Calculated properties

With r2SCAN, we obtain for the V$_{\mathrm{Sb}}^{0}$ defect in YNi$_{4}$Sb$_{2}$ (P4$_{2}$/mnm, #136) (28-atom simulation cell) a mean outward shift of the defect site's first shell of neighbours of -0.040 Å and a largest shift of a host atom of 1.407 Å. With r2SCAN, we obtain for the Sb$_{\mathrm{As}}^{0}$ defect in In$_{7}$As$_{2}$Sb$_{5}$ (C2/m, #12) (42-atom simulation cell) a mean outward shift of the defect site's first shell of neighbours of 0.137 Å and a largest shift of a host atom of 0.149 Å.